DFT results

crystal, symmetry, theory, result
AuMgRbS2, Cmme, r²SCAN+rVV10, mean Bader charge on rubidium atoms 0.84 e; mean Bader charge on magnesium atoms 1.67 e; mean Bader charge on gold atoms -0.06 e; mean Bader charge on sulfur atoms -1.23 e
Ni6Cd2PbTe3O18, P6_3/m, r²SCAN+U, mean Bader charge on lead atoms 1.50 e; mean Bader charge on cadmium atoms 1.40 e; mean Bader charge on nickel atoms 1.33 e; mean Bader charge on tellurium atoms 3.37 e; mean Bader charge on oxygen atoms -1.25 e
SrPaNbO6, P-31c, DFT (r2SCAN), mean Bader charge on strontium atoms 1.70 e; mean Bader charge on protactinium atoms 2.94 e; mean Bader charge on niobium atoms 2.84 e; mean Bader charge on oxygen atoms -1.25 e
SnRu, Pm-3m, DFT (r2SCAN), mean Bader charge on ruthenium atoms -0.64 e; mean Bader charge on tin atoms 0.64 e
Ag3Ti4, I4/mmm, DFT (r2SCAN), mean Bader charge on silver atoms -0.65 e
CuGeTe4, C2/m, r²SCAN+rVV10, mean Bader charge on copper atoms 0.22 e; mean Bader charge on germanium atoms 0.32 e; mean Bader charge on tellurium atoms -0.13 e
Rh3RuHf4, P4/mmm, DFT (r2SCAN), mean Bader charge on hafnium atoms 1.60 e; mean Bader charge on ruthenium atoms -1.59 e; mean Bader charge on rhodium atoms -1.61 e
MoLaBO6, P2_1/c, DFT (r2SCAN), mean Bader charge on lanthanum atoms 2.31 e; mean Bader charge on molybdenum atoms 2.77 e; mean Bader charge on boron atoms 2.43 e; mean Bader charge on oxygen atoms -1.25 e
SnBeRbBr5, C2/c, r²SCAN+rVV10, mean Bader charge on rubidium atoms 0.86 e; mean Bader charge on beryllium atoms 1.69 e; mean Bader charge on tin atoms 1.21 e; mean Bader charge on bromine atoms -0.75 e
Cu2SeS, I-42d, DFT (r2SCAN), mean Bader charge on copper atoms 0.58 e; mean Bader charge on selenium atoms -0.47 e; mean Bader charge on sulfur atoms -0.69 e
CrW3Ta4, P4/mmm, DFT (r2SCAN), mean Bader charge on tantalum atoms 0.60 e; mean Bader charge on tungsten atoms -0.73 e; mean Bader charge on chromium atoms -0.22 e
C10H14CoN2O10P2, P2_1/c, r²SCAN+rVV10, mean Bader charge on nitrogen atoms -0.74 e; mean Bader charge on hydrogen atoms 0.35 e; mean Bader charge on cobalt atoms 1.44 e; mean Bader charge on carbon atoms 0.06 e; mean Bader charge on phosphorus atoms 3.73 e; mean Bader charge on oxygen atoms -1.30 e
narsarsukite (TiNa2Si4O11), -, DFT (r2SCAN), mean Bader charge on sodium atoms 0.90 e; mean Bader charge on titanium atoms 2.41 e; mean Bader charge on silicon atoms 3.34 e; mean Bader charge on oxygen atoms -1.60 e
CeCa2Tl3Se6, C2/m, r²SCAN+rVV10, mean Bader charge on thallium atoms 0.59 e; mean Bader charge on calcium atoms 1.49 e; mean Bader charge on cerium atoms 1.82 e; mean Bader charge on selenium atoms -1.09 e
Nb2AgS4, P3m1, r²SCAN+rVV10, mean Bader charge on silver atoms 0.42 e; mean Bader charge on niobium atoms 1.64 e; mean Bader charge on sulfur atoms -0.92 e
C12H11ClO4S, P-1, r²SCAN+rVV10, mean Bader charge on carbon atoms 0.23 e; mean Bader charge on hydrogen atoms 0.10 e; mean Bader charge on oxygen atoms -1.22 e; mean Bader charge on sulfur atoms 1.38 e; mean Bader charge on chlorine atoms -0.27 e